DFT results

| compound | space group | system | functional | remark | result |
|---|---|---|---|---|---|
| CaNi₄O₈ (calcium nickel oxide) | R3̄m | Se-on-O substitution (site 1 of 2), 1 in 16 | r2SCAN+rVV10 | - | total spin moment per cell 3.97 Bohr magnetons; highest spin magnetic moment among all atomic sites 1.691 Bohr magnetons |
| quadruple perovskite CaCu₃Mn₄O₁₂ | Im3̄ | Re-on-Mn substitution, 1 in 8 | r2SCAN | doubtful: the run may have ended in a false, metastable or unconverged electronic or spin state | total spin moment per cell 25.9 Bohr magnetons |
| HfZrS2Se2 | P3m1 | I substituting for Se (site 4 of 4), 1 in 16 | r2SCAN+D3(BJ) | doubtful | total spin moment per cell 0.293 Bohr magnetons; highest spin magnetic moment among all atomic sites 0.050 Bohr magnetons |
| Ba₂CuTeO₆ | C2/m | neutral Ba vacancy defect (12-fold site), 40-atom cell | PBEsol | doubtful: the moment doesn't fit the electron count, so bands are partly filled on this k-mesh | total spin moment per cell 3.76 Bohr magnetons; highest spin magnetic moment among all atomic sites 0.763 Bohr magnetons |
| lead squarate | I4₁/amd | neutral C vacancy defect (3-fold site), 36-atom cell | rev-vdW-DF2 | - | total spin moment per cell 2 Bohr magnetons; highest spin magnetic moment among all atomic sites 0.756 Bohr magnetons |
| wurtzite boron phosphide | - | Mn-on-B substitution, 1 in 36 | PBEsol | - | total spin moment per cell 4 Bohr magnetons; highest spin magnetic moment among all atomic sites 2.879 Bohr magnetons |
| NaCaIrH₆ (sodium calcium iridium hydride) | F4̄3m | neutral interstitial H, 72-atom cell | r2SCANh | doubtful | total spin moment per cell 0.250 Bohr magnetons; highest spin magnetic moment among all atomic sites 0.026 Bohr magnetons |
| ZrSn₃S₈ (zirconium tin sulfide) | P3̄m1 | P-on-S substitution (site 4 of 4), 1 in 24 | optB88-vdW+SOC | - | total spin moment per cell 1 Bohr magnetons; highest spin magnetic moment among all atomic sites 0.263 Bohr magnetons; largest single-atom μ_orb (magnitude) 0.001 Bohr magnetons |
| ZnSiPAs | I2₁2₁2₁ | Ge-on-As substitution, 1 in 8 | r2SCAN | doubtful | total spin moment per cell 0.185 Bohr magnetons; highest spin magnetic moment among all atomic sites 0.044 Bohr magnetons |
| RbCoO₆I | P312 | neutral interstitial O, 27-atom cell | HSE12s | - | total spin moment per cell 3 Bohr magnetons; highest spin magnetic moment among all atomic sites 1.139 Bohr magnetons |
| In2Ga4PAs5 | P3m1 | Ge substituting for In (next to 1 As and 3 P), 1 in 8 | PBEsol+D3 | doubtful | total spin moment per cell 0.257 Bohr magnetons; highest spin magnetic moment among all atomic sites 0.039 Bohr magnetons |
| Al5P4Sb | I-4 | neutral P interstitial, 40-atom cell | r2SCAN | - | total spin moment per cell 1 Bohr magnetons; highest spin magnetic moment among all atomic sites 0.289 Bohr magnetons |